formula	functional	remark	γGB [J/m²]	ΔV/A [angstrom]
Σ97 (5 5 12)[1-10] symmetric tilt grain boundary in bcc Mo	r²SCAN	this method missed its lab check	1.678	0.22